First-principles data

1. Au1 Ba1 S1 Se2 Y1 (space group Cmcm, no. 63): r²SCAN+rVV10 volume 25.3 Å³/atom
2. Pd1 Ru3 Y4 (space group P4/mmm, no. 123): r2SCAN volume 19.9 Å³/atom
3. Ba1 N4 Zn1 Zr2 (space group Cmcm, no. 63): r2SCAN volume 13.9 Å³/atom
4. Ca2Y3S6 (space group C2/m): r2SCAN volume 24.0 Å³/atom
5. WPd9Zn2 (space group P4/mmm): r2SCAN volume 14.7 Å³/atom
6. ZrZn5 (space group Cmmm): r2SCAN volume 15.6 Å³/atom
7. KTm2Cu3Se5 (space group Cmcm): r2SCAN volume 22.1 Å³/atom
8. Cs1 H3 Ni1 (space group P6₃/mmc, no. 194): r2SCAN volume 15.5 Å³/atom
9. La3Ir2O (space group C2/c): r2SCAN volume 23.8 Å³/atom
10. Ru1 Se1 Te1 (space group Fdd2, no. 43): r2SCAN volume 20.9 Å³/atom
11. Cu9 Ga4 Sr1 (space group I4/mcm, no. 140): r2SCAN volume 14.4 Å³/atom
12. Co3 Sn1 Te5 (space group P2/m, no. 10): r2SCAN volume 21.5 Å³/atom
13. Ga1 La3 Se2 (space group Immm, no. 71): r²SCAN+rVV10 volume 29.2 Å³/atom
14. Pu1 Sb1 Te4 Tl2 (space group P2/m, no. 10): r²SCAN+rVV10 volume 34.6 Å³/atom
15. C3 Ge3 Ti2 V4 (space group C2/c, no. 15): r2SCAN volume 12.2 Å³/atom
16. Li1 Np3 Te8 Tl4 (space group R3̄m, no. 166): r²SCAN+rVV10 volume 34.1 Å³/atom